BaO$_2$ (No. 139), lattice parameters set to SrO$_2$ values | r²SCAN+rVV10 | bulk modulus 170 GPa [experimental value: unstrained BaO2 (I4/mmm): bulk modulus 105 GPa]
W$_2$Ge$_3$C$_5$ (No. 119) | PET-MAD-S 1.6 (machine-learned potential) | bulk modulus 193 GPa
CoFeLi$_2$P$_2$ (No. 115) | PET-OMat-S (machine-learned potential) | bulk modulus 82 GPa
ordered Cd$_{0.5}$Zn$_{0.5}$S$_{0.125}$Te$_{0.875}$ (No. 8) | Stillinger-Weber (force field) | bulk modulus 54 GPa